DFT results

r2SCAN+rVV10 predicts that Sr3PtBi3 (C2/m) has a resistivity–mean free path product along the worst axis of 78.0 ×10⁻¹⁶ Ω m².
r2SCAN meta-GGA gives Hf₅Fe₃ (P4/mmm) a plasma frequency ωp of 3.23 eV, a √⟨v_F²⟩ of 3.35 ×10⁵ m/s, a bulk resistivity × electron mean free path of 18.6 ×10⁻¹⁶ Ω m², an ωp,min of 2.48 eV, a largest principal value of ωp of 3.55 eV and a resistivity–mean free path product along the best axis of 15.7 ×10⁻¹⁶ Ω m².
r2SCAN+rVV10 predicts that Cs₂NbOCl₅ (I4mm) has an ab-plane effective electron mass of 1.4 m_e and an electron mass parallel to the c-axis of 19 m_e.
r2SCAN meta-GGA gives LiMg₂Ir (Fm3̄m) a reflectance dip wavelength of 400 nm and a reflectance at the dip of 54 %.